Simulation summary

## Co$_{9}$Mg$_{5}$P$_{7}$ (P$\bar{6}$, no. 174), uniaxial strain ε = -1% along [0001]
GGA-PBE results
volume: 13 Å³ per atom

## CaHgLi$_{4}$Sn$_{2}$ (R$\bar{3}$m, no. 166)
MACE-MPA-0 (machine-learned potential) results
shear modulus (Hill average): 18.34 GPa
Young's modulus (Hill average): 45.07 GPa
elastic constant C11: 65.17 GPa
elastic constant C12: 12.69 GPa
elastic constant C13: 10.74 GPa
elastic constant C33: 52.21 GPa